Computed values

| compound | symmetry | system | theory | band gap of the bands used, in HSE06 with spin-orbit coupling [eV] |
|---|---|---|---|---|
| Zn2PBr | I-42d | - | r²SCAN's bands fitted to HSE06's (with spin-orbit coupling) | 2.72 |
| In1 Li1 S4 Zn2 | I-42m, tetragonal | - | r²SCAN's bands fitted to HSE06's (with spin-orbit coupling) | 3.35 |
| Li2PtO2 | Immm | - | r²SCAN's bands fitted to HSE06's (with spin-orbit coupling) | 3.48 |
| As2 Cu1 Ga3 Te2 | P-4m2, tetragonal | - | r²SCAN's bands fitted to HSE06's (with spin-orbit coupling) | 0.72 |
| zirconium(II) iodide | R3m, rhombohedral | - | r²SCAN's bands fitted to HSE06's (with spin-orbit coupling) | 0.78 |
| SrZnOSe | P63mc | - | r²SCAN's bands fitted to HSE06's (with spin-orbit coupling) | 3.14 |
| Ag1 Cu1 Ga1 In1 Te4 | I-4, tetragonal | - | r²SCAN's bands fitted to HSE06's (with spin-orbit coupling) | 1.07 |
| ordered Mg0.2Zn0.8S | P3m1, trigonal | - | r²SCAN's bands fitted to HSE06's (with spin-orbit coupling) | 3.48 |
| Na5SiAs3 | P21/c | - | r²SCAN's bands fitted to HSE06's (with spin-orbit coupling) | 1.56 |
| Al2TeS2 | I41md | - | r²SCAN's bands fitted to HSE06's (with spin-orbit coupling) | 3.44 |
| ordered Mg0.125Zn0.875O | P3m1, trigonal | - | r²SCAN's bands fitted to HSE06's (with spin-orbit coupling) | 2.81 |
| Sb2Te3 | Pnma | temperature: 600, bands: hse06, carriers: electrons, doping: 19 | r²SCAN's bands fitted to HSE06's (with spin-orbit coupling) | 0.66 |